Zn2BiNaF8 [#65]; r²SCAN shifted to the HSE06 gap; zero-frequency electronic refractive index: 1.58; optical dielectric constant: 2.49; refractive index at 589 nm: 1.60; optical birefringence (λ → ∞): 0.028; birefringence at a wavelength of 589 nm: 0.028; Abbe no.: 44
Pb2AsF10H [#2]; r²SCAN+rVV10 shifted to the HSE06 gap; zero-frequency electronic refractive index: 1.64; optical dielectric constant: 2.68; refractive index at 589 nm: 1.65; optical birefringence (λ → ∞): 0.036; birefringence at a wavelength of 589 nm: 0.037; Abbe no.: 51
RbK2Pb2F7 [C2/m]; r²SCAN shifted to the HSE06 gap; zero-frequency electronic refractive index: 1.58; optical dielectric constant: 2.49; refractive index at 589 nm: 1.60; optical birefringence (λ → ∞): 0.015; birefringence at a wavelength of 589 nm: 0.015; Abbe no.: 34
Th2N2Po [I4/mmm]; r²SCAN shifted to the HSE06 gap with spin–orbit coupling; zero-frequency electronic refractive index: 3.08; optical dielectric constant: 9.50; refractive index at 589 nm: 3.53; optical birefringence (λ → ∞): 0.275; birefringence at a wavelength of 589 nm: 0.401; lowest photon energy with direct absorption coefficient α_dir ≥ 1 μm⁻¹: 1.51 eV
FeMnMgO4 [#91]; r²SCAN+U shifted to the HSE06 gap; zero-frequency electronic refractive index: 2.14; optical dielectric constant: 4.57; refractive index at 589 nm: 2.29; optical birefringence (λ → ∞): 0.079; birefringence at a wavelength of 589 nm: 0.073; lowest photon energy with direct absorption coefficient α_dir ≥ 1 μm⁻¹: 2.37 eV
FrAmS2O8 [#2]; r²SCAN shifted to the HSE06 gap; zero-frequency electronic refractive index: 1.56; optical dielectric constant: 2.45; refractive index at 589 nm: 1.58; optical birefringence (λ → ∞): 0.015; birefringence at a wavelength of 589 nm: 0.014; Abbe no.: 59
SnMgSr2O5 [#36]; r²SCAN shifted to the HSE06 gap; zero-frequency electronic refractive index: 1.86; optical dielectric constant: 3.45; refractive index at 589 nm: 1.89; optical birefringence (λ → ∞): 0.063; birefringence at a wavelength of 589 nm: 0.066; Abbe no.: 35
ThSrN2 [#166]; r²SCAN shifted to the HSE06 gap with spin–orbit coupling; zero-frequency electronic refractive index: 2.51; optical dielectric constant: 6.32; refractive index at 589 nm: 2.82; optical birefringence (λ → ∞): 0.153; birefringence at a wavelength of 589 nm: 0.181; lowest photon energy with direct absorption coefficient α_dir ≥ 1 μm⁻¹: 1.69 eV
ordered Hg0.5Zn0.5Se [#160]; r²SCAN+rVV10 shifted to the HSE06 gap; zero-frequency electronic refractive index: 2.89; optical dielectric constant: 8.35; refractive index at 589 nm: 2.95; optical birefringence (λ → ∞): 0.008; birefringence at a wavelength of 589 nm: 0.221; lowest photon energy with direct absorption coefficient α_dir ≥ 1 μm⁻¹: 0.78 eV
ordered CdTe0.25Se0.75 [#160]; r²SCAN+rVV10 shifted to the HSE06 gap; zero-frequency electronic refractive index: 2.57; optical dielectric constant: 6.61; refractive index at 589 nm: 2.77; optical birefringence (λ → ∞): 0.000; birefringence at a wavelength of 589 nm: 0.018; lowest photon energy with direct absorption coefficient α_dir ≥ 1 μm⁻¹: 1.10 eV
C16H16CoN2O4 [#2]; r²SCAN+rVV10 shifted to the HSE06 gap; zero-frequency electronic refractive index: 1.77; optical dielectric constant: 3.14; refractive index at 589 nm: 1.84; optical birefringence (λ → ∞): 0.357; birefringence at a wavelength of 589 nm: 0.467; Abbe no.: 11
Tl3Nd2NpS6 [C2/m]; r²SCAN+rVV10 shifted to the HSE06 gap; zero-frequency electronic refractive index: 2.59; optical dielectric constant: 6.70; refractive index at 589 nm: 2.86; optical birefringence (λ → ∞): 0.075; birefringence at a wavelength of 589 nm: 0.243; lowest photon energy with direct absorption coefficient α_dir ≥ 1 μm⁻¹: 2.35 eV